DFT results

The reaction O(surface) + 2 HF(g) → 2 F(surface) + H2O(g) on fluorinated MgO(111) surface (13.1 bridging F/nm²) after substitution of 4.4 O/nm² with 2 F per O (periodic surface cell, 0.92 nm² in area) was studied in HSE06//r2SCAN+rVV10 (remark: not checked against measurements; a rebuilt layer, which a real surface needn't reach), where its mean reaction energy (from zero up to this coverage) equals -1.53 eV and its mean reaction energy (from 3.3 per nm² up to this coverage) equals -2.19 eV.

Within r2SCAN+rVV10, O3 adsorbed on a free monolayer of MoS2 (coverage 0.72 per nm², intact) (remark: not checked against measurements; at best metastable, as a reacted form is lower in r2SCAN+rVV10) is found to have an adsorption energy (negative if bound) of -0.27 eV.

Within r2SCAN+rVV10, perovskite SrTiO$_{3}$ with 2 In substituting for Ti and 1 O vacancy per 8 formula units (most favorable arrangement found, cell and ions relaxed, space group P1, referred to pseudo-cubic axes a ≤ b ≤ c) (remark: not checked against measurements) is found to have a lattice constant a of 3.916 Å, a lattice constant b of 3.942 Å, a lattice constant c of 4.003 Å, a volume per formula unit of 61.78 Å³, a mean bond angle at the anions that join octahedra of 167.1 degrees and a largest deviation of a cell angle from 90° of 0.2 degrees.

the reaction [Zn(CH$_{2}$N$_{5}$)(H$_{2}$O)$_{5}$]⁺ + CH$_{2}$N$_{5}$⁻ ⇌ [Zn(CH$_{2}$N$_{5}$)$_{2}$(H$_{2}$O)$_{4}$] + H$_{2}$O in water (ligand, in any protonation state: 5-aminotetrazolate) was studied in r2SCAN-D4/SMD//B3LYP-D4 with no outer waters (remark: the same calculation in ωB97M-V/SMD missed its lab check; the method's mean absolute error on like measurements is 8.8 log units), where its log10 of the binding constant at 25 °C equals 5.0.

cation-deficient wurtzite Zn$_{0.67}$Mg$_{0.33}$O with 2.08% of cation sites vacant to compensate Hf on 2.08% of cation sites (zero pressure, one Zn$_{30}$Mg$_{16}$HfO$_{48}$ SQS, single-domain state) was studied in PBEsol (remark: the same calculation in r2SCAN+rVV10 missed its lab check), where its piezoelectric constant d33 equals 27.5 pm/V, its piezoelectric constant d31 equals -10.9 pm/V, its piezoelectric constant d15 equals -9.9 pm/V and its piezoelectric constant d33,f of a clamped film (along c) equals 12.35 pm/V.

Within ωB97M-V//PBE0-D3(BJ), the gas-phase reaction SnI4 + H2S → SnI3(SH) + HI (remark: not checked against measurements; the barrier from the reactants' complex may be much higher) is found to have an activation enthalpy at 298 K (one step, from separated reactants) of 103.6 kJ/mol, a Gibbs energy of activation at 298 K and 1 bar (one step, from separated reactants) of 144 kJ/mol, a Gibbs energy of activation at 500 K and 1 bar (one step, from separated reactants) of 173 kJ/mol and a Gibbs energy of activation at 700 K and 1 bar (one step, from separated reactants) of 200 kJ/mol.

Ti_Al in the TiN(001)/a-Al$_{2}$O$_{3}$/TiN(001) stack with 5.2 excess O per nm² (mixed N/O site (1 N, 5 O), 2.2 Å from the electrode's outermost plane at interface 1, 8.6×10¹³ cm⁻²) was studied in LAK (remark: one site in one model), where its number of Bader electrons that the electrode gains from the defect equals 0.31 and its Bader charge of the Ti atom equals 2.35 e.

Ti(N(CH$_{3}$)$_{2}$)2Cl$_{2}$* + AlH$_{3}$* → Ti(N(CH$_{3}$)$_{2}$)2Cl* + AlH$_{3}$Cl* on the Al-terminated γ-TiAl(110) surface was studied in harmonic transition-state theory on r2SCAN+rVV10//rev-vdW-DF2 (remark: the same calculation in rev-vdW-DF2 missed its lab check on barriers; a bond is so stretched that an adsorbate may be little more than its pieces; the slab's lower magnetic state isn't used; further bonds break past the saddle), where its log10 of the backward rate constant in s⁻¹ (300 °C, per site at unit coverages) equals -0.8.

ion-pair production in the gas phase (e + GaCl$_{3}$(AsH$_{3}$) → GaCl$_{2}$(AsH$_{3}$)⁺ + Cl⁻ + e) was studied in B2GP-PLYP-D3(BJ)//ωB97X-D3(BJ) (remark: not checked against measurements), where its thermochemical threshold energy at 0 K equals 7.52 eV.

N-doped anatase TiO$_{2}$ (2 N on O sites and 1 O vacancy per 16 formula units) (stress-free Pm cell, most stable ordering found, in the frame of the ideal anatase cell with a ≤ b) was studied in LDA (remark: not checked against measurements), where its lattice constant a equals 3.725 Å, its lattice constant b equals 3.751 Å, its lattice constant c equals 9.604 Å, its volume per formula unit equals 33.55 Å³ and its largest deviation of a cell angle from 90° equals 0.1 degrees.

Within r2SCAN+rVV10, the reaction O-H* + HfCl4 → O-HfCl3* + HCl at a full inhibitor layer of acetylacetone (enol) (bound by Hacac + OH* → C5H7O2* + H2O; 3.6 per nm²) on amorphous Al$_{2}$O$_{3}$ with 7.2 OH/nm² (1.11 nm² of surface per supercell) (remark: one patch of a glass that a learned potential made; the slab has a lower form) is found to have a Bader charge of the reacting O atom at the transition state of -1.54 e, a Bader charge of the reacting H atom at the transition state of 0.40 e, a Bader charge of the reacting Hf atom at the transition state of 2.52 e and a Bader charge of the reacting Cl atom at the transition state of -0.40 e.

Ge in place of one Co atom 2.1 Å below the Al/Co-terminated CoAl(110) surface was studied in RPBE on rescaled rev-vdW-DF2 geometries (remark: the same calculation in rev-vdW-DF2 missed its lab check on pure metals; metastable, as a structure with a displaced host atom lies over 1 eV lower), where its substitution energy (Ge taken from solid Ge, Co returned to ferromagnetic solid Co) equals 1.70 eV and its segregation energy (from the like site 4.1 Å deep, negative if this site is favored) equals -0.92 eV.

An O atom (in C5HF6O2; bonded to C, and to Ga of the surface; one of 2 alike) of reacted hexafluoroacetylacetone (enol) (split into C5HF6O2 (on Ga) and H (on O)) on amorphous InGaZnO$_{4}$ with 6.9 OH groups/nm² (surface concentration Γ = 0.86 nm⁻²) was studied in PBEsol ΔSCF on r2SCAN+rVV10 geometries (remark: not checked against measurements; one small patch, and a learned potential made the glass; the surface is metastable, as it has a lower form; other products may be lower), where its core-level O 1s binding-energy shift (relative to O bonded to C in gaseous Hhfac) equals -1.82 eV.

Within PBEsol, t-phase HfO$_{2}$ (P42/nmc) with 3.12% Ca (cation-site basis) and 1.56% compensating O vacancies (O-site basis) (lattice-matched to the polar phase's (111) plane under -3% biaxial strain, own minimum-energy orientation, cation disorder from a single Hf$_{31}$CaO$_{63}$ SQS) (remark: not checked against measurements; the tetragonal cell is distorted, and is tetragonal only on average) is found to have a mean optical permittivity of 4.92.

Within r2SCAN+rVV10, anatase-phase TiO$_{2}$ with 2 Ti replaced by Y and 2 O replaced by F in a cell of 8 formula units (lowest-energy configuration in the search, zero-stress geometry, symmetry P$\bar{1}$, a ≤ b along the parent anatase axes) (remark: this method missed its lab check; the anatase cell is partly reconstructed) is found to have a soft-mode frequency along a of 88 cm-1, a soft-mode frequency along b of 88 cm-1, a soft-mode frequency along c of 145 cm-1, a soft-mode share of the ionic permittivity along a of 0.14, a soft-mode share of the ionic permittivity along b of 0.24 and a soft-mode share of the ionic permittivity along c of 0.13.

the gas-phase reaction SbH2(NEt2) → SbH3 + EtN=CHMe was studied in r2SCAN-D4//PBE0-D3(BJ) (remark: not checked against measurements), where its reaction enthalpy at 298 K equals 46.8 kJ/mol.

Randomly placed Ru atoms on Rh sites in RhAl (space group Pm-3m) (11.8 per 100 lattice sites, or 24% of the Rh sites, atoms at rest, averaged over directions) was studied in PBEsol + Kubo-Greenwood (remark: not checked against measurements; over 15% unsure, as the sampled cells differ; the extrapolation to zero broadening is over 20% unsure), where its residual resistivity equals 8.9 μΩ cm and its residual resistivity per defect concentration equals 0.75 μΩ cm per % of sites.

Within PBEsol with spin-orbit coupling, SnS-type monolayer SnS (biaxially strained by +2%, initialized in a polar state and then relaxed) (remark: not checked against measurements) is found to have a valence band maximum relative to the vacuum above (at 0.79 of the way from Γ to X) of -4.647 eV and a conduction band minimum relative to the vacuum above (at 0.80 of the way from Γ to X) of -3.372 eV.

the reaction Co(PF3)2* → Co(PF3)* + PF3* on Co/Si-terminated CoSi(100) was studied in harmonic transition-state theory on optB88-vdW//rev-vdW-DF2 (remark: the same calculation in rev-vdW-DF2 missed its lab check on barriers; a bond is so stretched that an adsorbate may be little more than its pieces; no saddle, as the path falls straight to the products), where its log10 of the forward rate constant in s⁻¹ (200 °C) equals 12.4, its log10 of the forward rate constant in s⁻¹ (300 °C) equals 12.4 and its log10 of the forward rate constant in s⁻¹ (400 °C) equals 12.4.

Within r2SCAN+rVV10, one CO2 molecule in SiCO glass without hydrogen (carbon content 9 at.%, represented by Si$_{42}$C$_{10}$O$_{64}$) (saddle point at a single cell's diffusion bottleneck, in an Si7O7 ring, centered 2.27 Å from the closest atom of the guest-free glass, closest contact d(C–O) = 2.43 Å) (remark: the glass is a bond-switching model; for the intact gas, which may also react with the glass) is found to have a harmonic wavenumber of the guest with the glass held still (highest mode) of 2410 cm-1, a harmonic wavenumber of the guest with the glass held still (2nd highest mode) of 1350 cm-1, a harmonic wavenumber of the guest with the glass held still (3rd highest mode) of 640 cm-1, a harmonic wavenumber of the guest with the glass held still (4th highest mode) of 620 cm-1, a harmonic wavenumber of the guest with the glass held still (5th highest mode) of 280 cm-1 and a harmonic wavenumber of the guest with the glass held still (6th highest mode) of 230 cm-1.

Within PBEsol ΔSCF on r2SCAN+rVV10 geometries, a surface Ir atom (bonded to O and 9 Ir, and to O of the adsorbate; 1.1 Å below the adsorbate-free surface's top heavy atom; one of 2 alike) beside reacted H2O2 (split into 2 × OH (on Ir)) on Ir(111) surface with a 1/4 ML (2×2) oxygen overlayer in fcc hollow sites (surface concentration Γ = 0.98 nm⁻²) (remark: other products may be lower) is found to have a core-level Ir 4f7/2 binding energy (from the Fermi level, calibrated to one measured line) of 61.10 eV and a core-level Ir 4f7/2 binding-energy shift (relative to the substrate's own line) of 0.29 eV.

Within harmonic transition-state theory on rev-vdW-DF2, the reaction H2O* → OH* + H* on Ru(10-15) precovered with 1.8 acac per nm² (1.69 nm² cell, acac: acetylacetonate) (remark: this method missed its lab check on clean surfaces' barriers; the barrier may be far too high, as the path may not begin at the reactant's lowest pose) is found to have a log10 of the forward rate constant in s⁻¹ (200 °C) of 4.0, a log10 of the forward rate constant in s⁻¹ (300 °C) of 5.7, a log10 of the forward rate constant in s⁻¹ (400 °C) of 6.9 and a log10 of the backward rate constant in s⁻¹ (300 °C, per site at unit coverages) of 0.2.

the gas-phase reaction NiI2 + NH3 → NiI(NH2) + HI was studied in r2SCAN-D4//PBE0-D3(BJ) (remark: not checked against measurements; the saddle lies below the separated products; the barrier from the reactants' complex may be much higher), where its activation enthalpy at 298 K (one step, from separated reactants) equals 84.4 kJ/mol.

AlN (wurtzite), Lu content 33.3% of cation sites ((0001) film, biaxial strain ε = +2%, one quasi-random cation arrangement in an Al$_{32}$Lu$_{16}$N$_{48}$ cell) was studied in LDA (remark: not checked against measurements), where its longitudinal sound speed along c at open circuit equals 6.37 km/s.